Simulation summary

With HSE06, we obtain for interstitial Ag in AlSb in F-43m (remark: a lower state may be missing; a charge may not be stable; this method missed its lab check on levels) a no-phonon line energy for hole trapping by the defect in charge state 0 of 1.36 eV, a structural relaxation energy after a defect of charge 0 captures a hole of 0.10 eV, a luminescence band maximum for radiative capture of a hole by the defect with charge 0 of 1.26 eV and a luminescence band width at 300 K for capture of a hole by the defect with charge 0 of 0.17 eV.
With DD-RSH-CAM, we obtain for Ge-site Au (Au_Ge) in alpha-quartz GeO₂ in P3₁21 an E_ZPL (electron capture, initial charge 0) of 4.49 eV, a d_FC (electron capture, initial charge state 0) of 1.06 eV, a ⟨ħω⟩ (e⁻ capture, initial q = 0) of 69 meV, a lower bound on the HR factor for electron capture at charge 0 of 15.4, a classical electron capture barrier for charge state 0 of 2.79 eV and a luminescence peak if a centre of charge 0 captures an electron radiatively of 3.44 eV.
Calculations on In-site Re (Re_In) in ordered In₀.₂₅Al₀.₇₅P in P4̄3m (alloy with ordered site occupancies) with HSE06 yield an E_ZPL (electron capture, initial charge +1) of 1.53 eV, a d_FC (electron capture, initial charge state +1) of 0.12 eV, a luminescence peak if a centre of charge +1 captures an electron radiatively of 1.42 eV and an emission bandwidth at 300 K for electron capture by a center of charge +1 of 0.18 eV.
With r²SCAN with HSE06 band edges, we obtain for Ba on Al's site in Al8SbAs7 in F-43m (an ordered alloy, on the 16e site with 4 As neighbours at a mean 2.48 Å) (remark: this method missed its lab check on levels) an E_ZPL (electron capture, initial charge 0) of 0.84 eV, a d_FC (electron capture, initial charge state 0) of 0.24 eV, a ⟨ħω⟩ (e⁻ capture, initial q = 0) of 27 meV, a classical electron capture barrier for charge state 0 of 0.37 eV and an emission bandwidth at 300 K for electron capture by a center of charge 0 of 0.27 eV.
Calculations on Bi on S's site in Ge4SeS3 in P-1 (an ordered alloy, on the 2i site with 3 Ge neighbours at a mean 2.43 Å) with HSE06 (remark: not checked against measurements) yield an E_ZPL (electron capture, initial charge 0) of 1.11 eV, a d_FC (electron capture, initial charge state 0) of 0.23 eV, a ⟨ħω⟩ (e⁻ capture, initial q = 0) of 19 meV, a lower bound on the HR factor for electron capture at charge 0 of 12.0, a classical electron capture barrier for charge state 0 of 0.84 eV and a luminescence peak if a centre of charge 0 captures an electron radiatively of 0.88 eV.
Calculations on interstitial Co in HfO2 in P42/nmc with HSE06 (remark: a lower state may be missing; this method missed its lab check on levels) yield a no-phonon line energy for hole trapping by the defect in charge state +1 of 3.30 eV, a structural relaxation energy after a defect of charge +1 captures a hole of 1.08 eV, a mean phonon energy of the q → q + 1 hole-capture transition with q = +1 of 57 meV, a lower bound on the Huang–Rhys factor S for hole capture in charge state +1 of 18.9, a classical hole capture barrier (q = +1) of 1.13 eV and a luminescence band maximum for radiative capture of a hole by the defect with charge +1 of 2.22 eV.
With HSE06, we obtain for Cu on Dy's site in cubic Dy2O3 (on the 8a site with 6 O neighbours at a mean 2.28 Å) (remark: this method missed its lab check on levels) a no-phonon line energy for hole trapping by the defect in charge state -2 of 3.60 eV, a structural relaxation energy after a defect of charge -2 captures a hole of 1.85 eV, a mean phonon energy of the q → q + 1 hole-capture transition with q = -2 of 35 meV, a lower bound on the Huang–Rhys factor S for hole capture in charge state -2 of 52.8, a classical hole capture barrier (q = -2) of 0.41 eV and a luminescence band maximum for radiative capture of a hole by the defect with charge -2 of 1.75 eV.
Calculations on P-site Ge (Ge_P) in ordered Ga₀.₇₅Al₀.₂₅P in P4̄3m (alloy with ordered site occupancies) with DD-RSH-CAM (remark: this method missed its lab check on levels) yield an E_ZPL (electron capture, initial charge 0) of 1.81 eV, a d_FC (electron capture, initial charge state 0) of 0.32 eV, a ⟨ħω⟩ (e⁻ capture, initial q = 0) of 37 meV, a lower bound on the HR factor for electron capture at charge 0 of 8.6, a classical electron capture barrier for charge state 0 of 1.70 eV and a luminescence peak if a centre of charge 0 captures an electron radiatively of 1.48 eV.